{"formula": "BiO2 (bismuth tetroxide)", "sg": "P-1, no. 2", "case": "Bi-site Ru (RuBi) (6-fold site), 1 out of 12", "xc": "DFT-r2SCAN", "net spin moment of the cell [μB]": 3, "largest spin moment on one atom [μB]": 1.689}
{"formula": "TaNb2W2Mo", "sg": "Cmmm, no. 65", "case": "(100)-oriented surface, thickness t = 9.6 Å", "xc": "r²SCAN+SOC", "remark": "doubtful: it includes the strain energy of another functional's geometry", "surface energy [J/m2]": 3.50}
{"formula": "LaHS2", "sg": "P2_1/m, no. 11", "case": "(110)-oriented surface, thickness t = 10.1 Å", "xc": "HSEsol", "theoretical smallest direct gap [eV]": 3.423}
{"formula": "Co2Ni2PdPt5Cu6", "sg": "P1, no. 1", "xc": "DFT (LDA)", "net moment [μB/atom]": 0.30}
{"formula": "YHf4Ru5", "sg": "P4/mmm, no. 123", "case": "(110)-oriented surface, thickness t = 9.1 Å", "xc": "N12", "work function [eV]": 3.88}
{"formula": "Sr3Al2Sn4", "sg": "C2/m, no. 12", "case": "(010)-oriented surface, thickness t = 4.5 Å", "xc": "DFT-HSE06", "remark": "doubtful: this k-mesh is coarse for a metal", "ionization energy [eV]": 3.64}
{"formula": "Ag2Cu3Al8", "sg": "Cmmm, no. 65", "case": "neutral Al vacancy (VAl) (10-fold site), 26-atom supercell", "xc": "DFT-PBEsol", "density of states within about 0.4 eV of the Fermi level [states/eV per atom]": 0.276}
{"formula": "Ge11Si", "sg": "R3", "case": "neutral Si interstitial, 48-atom cell, Si-rich", "xc": "PET-MAD-S 1.6 (machine-learned potential)", "defect formation energy [eV]": 3.69}
{"formula": "WPd12Sn3", "sg": "P4/mmm", "case": "neutral Pd vacancy (site 5 of 5), 32-atom cell", "xc": "DFT-PBEsol", "density of states within about 0.4 eV of the Fermi level [states/eV per atom]": 0.523}
{"formula": "ZnCN2", "sg": "C2", "case": "Ga substituting for C, 1 in 8", "xc": "SevenNet-l3i5+D3(BJ) (machine-learned potential)", "substitution energy [eV]": 3.28}
{"formula": "NaOsOCl4", "sg": "C2/m, no. 12", "case": "2D sheet, number of layers: 2", "xc": "optB88-vdW", "work function [eV]": 7.05}
{"formula": "ZrTiSi2Se2", "sg": "P4mm, no. 99", "xc": "CAM-B3LYP", "remark": "doubtful", "theoretical widest gap near the Fermi level [eV]": 1.845, "theoretical gap between filled and empty levels [eV]": 1.845}
{"formula": "BaTiBi3", "sg": "P6_3/mmc, no. 194", "case": "Ba-site Ca (CaBa), 1 out of 6", "xc": "DFT-r2SCAN", "lattice constant a [Å]": 7.584, "lattice constant c [Å]": 6.352, "mean distance from the doped site to its 12 nearest neighbours [Å]": 3.720, "change in volume per atom [%]": -1.252}
{"formula": "Mg3ZrAu2", "sg": "Pmc2_1, no. 26", "case": "(110)-oriented surface, thickness t = 8.1 Å", "xc": "HISS", "density of states within about 0.2 eV of the Fermi level [states/eV per atom]": 0.451}
{"formula": "Sr2Ca2SnPb3Te8", "sg": "C2/m", "xc": "DFT-HSE06", "energy of mixing from SrCaSn2Te4 and SrCaPb2Te4 in the P2/m structure [meV/atom]": -0.900}
{"formula": "CrGaSe3", "sg": "P-1, no. 2", "case": "Ga-site Ge (GeGa), 1 out of 6", "xc": "DFT-r2SCAN", "net spin moment of the cell [μB]": 17, "largest spin moment on one atom [μB]": 3.046}